Computed values

Calculations on CoCuAl3 (I4mm) (on the lattice of RuCuAl3) with r2SCAN yield a net magnetic moment of 0.2 μB/atom.

Calculations on Ta2Mn3Ge (R-3m) (spins parallel) with AM05 yield a net magnetic moment of 0.5 μB/atom.